Calculated properties

Calculations on monoclinic F₂NaSe₂V (space group #4) with r²SCAN yield an intraband plasma frequency of 2.23 eV, a Fermi velocity vF (rms) of 3.12 ×10⁵ m/s, a bulk resistivity × electron mean free path of 47.8 ×10⁻¹⁶ Ω m², a minimum unscreened plasma frequency of 0.05 eV, a largest principal plasma frequency of 3.85 eV and a ρλ product along the best axis of 16.0 ×10⁻¹⁶ Ω m².